First-principles data

Within HSE06 on r2SCAN geometries, an O atom (bonded to 2 Ga and 2 Zn at 1.89 to 2.21 Å) in Ga-Zn-O in the amorphous phase (Ga:Zn at. ratio 1:2) (defect-free, quenched sample 7) (remark: such values missed their lab check; a learned potential made the glass) is found to have a nuclear quadrupole coupling constant C_Q of ¹⁷O of -3.15 MHz.

Ru(acac)2(CO)2 adsorbed on Ru/Si-terminated CsCl-type RuSi(110) (acac: acetylacetonate) was studied in rev-vdW-DF2, where its vibrational zero-point energy change accompanying adsorption equals -0.02 eV and its q_Bader(ads) equals -1.15 e.